Computed values

Compound, Case, Functional, Remark, Interatomic distance of the I-Ti bond (adsorbate to substrate) [Å], Perpendicular height above the outermost heavy atom of the adsorbate-free substrate [Å]
clean (100) surface of TiN, "I atom (bonded to Ti of the surface) of reacted HI (split into I (on Ti) and H (on Ti)), surface coverage 0.86 nm⁻²", r2SCAN+rVV10, other products may be lower, 2.77, 2.8